Simulation summary

HSE06 gives the point defect Pd_{Si} in α-quartz O₂Si (P3₂21, no. 154) (total magnetization (μB): 1 for q = -1, 0 for q = -2, metastable minimum for q = -2) (remark: a lower state was found) a charge-state transition level (2-/-) referenced to the VBM of 5.18 eV and a charge-state transition level (2-/-) under the CBM of 2.64 eV.